DFT results

With HSE06, we obtain for the (010) surface of In4GaP4As (Imm2) (8.2 Å film) a theoretical energy band gap of 1.8 eV.
With HSE06, we obtain for a slab cut parallel to the (10-10) plane of Na3Sr3Sb2Bi (slab thickness of about 14 Å, surface indexed in the ordered cell) a theoretical energy band gap of 0.9 eV.
Calculations on a (100)-oriented surface of YPd2Ga intermetallic (Pnma, No. 62) (10.9 Å thick film) with HISS yield a theoretical energy band gap of 0.0 eV.
Calculations on rubidium nickel chloride (Rb2NiCl5) (I4mm, No. 107) with PBEsol+SOC yield a theoretical energy band gap of 0.5 eV.
With HSE06, we obtain for a (101)-oriented surface of WNi3Zn2 intermetallic (P4/mmm, No. 123) (5.1 Å thick film) a theoretical energy band gap of 0.0 eV.
Calculations on ordered PbSnTe1.5S0.5 (P4/mmm, No. 123) with HSE06 yield a theoretical energy band gap of 0.0 eV.
Calculations on the (010) surface of SrTlO2Br (P21/m) (4.4 Å film) with HSE06 yield a theoretical energy band gap of 4.0 eV.
With HSEsol, we obtain for La2Lu2Co2Sn5 intermetallic (Cm, No. 8) a theoretical energy band gap of 0.0 eV.
Calculations on Rb3TlLa2In2O8 (C2/m, No. 12) with HSE06 yield a theoretical energy band gap of 2.9 eV.
With GGA-PBEsol, we obtain for Y2CoAuC (Cmmm) a theoretical energy band gap of 0.0 eV.
With GGA-PBEsol, we obtain for a (100)-oriented surface of barium scandium oxide (Ba2ScO4) (I4/mmm, No. 139) (8.3 Å thick film) a theoretical energy band gap of 0.0 eV.
With r²SCAN+SOC, we obtain for the (10-10) surface of Sc4Au3Ge (R-3m) (4.1 Å film) a theoretical energy band gap of 0.0 eV.